Within HSE06-D3(BJ)//r2SCAN+rVV10, the reaction O-H* + HfCl4 → O-HfCl3* + HCl (first ligand exchange) on Si(100)-(2×1) with one OH and one H per dimer, all OH on the same side of the dimer row (surface supercell of 1.18 nm²) (remark: not checked against measurements) is found to have an adsorption energy before reaction, E(adsorbed) − E(separated) of -1.36 eV, a net reaction energy including product desorption, from separated reactants to separated products of -0.61 eV, a reaction energy to the adsorbed product state, referenced to the separated reactants, before desorption of -0.85 eV and a ΔE_des of the gaseous product of 0.25 eV.
Within HSE06-D3(BJ)//r2SCAN+rVV10 with a CCSD(T) cluster correction, the etch step (*O)2SiF2 + CH3F(g) → (*O)SiF3 + *OCH3 (CH3F breaking the Si-O back bond) on amorphous SiO₂ with 4.1 × 10¹⁴ F atoms/cm² (fourfold-coordinated Si, initially 1.56/1.58 Å from its F neighbors and 1.60/1.61 Å from its O neighbors, 1.61 Å bond dissociates, 1.45 nm² simulation cell) (remark: not checked against measurements; one patch of a glass that a learned potential made; one site of one small amorphous model; the surface is metastable, as it has a lower form) is found to have an E_ads = E(surface + reactant) − E(surface) − E(reactant) of -0.29 eV and a product energy minus the sum of the isolated reactant energies of -0.30 eV.